Computed values

Hg2SnGeP4 [I-4] by DFT-PBEsol → calculated bandgap energy 0.00 eV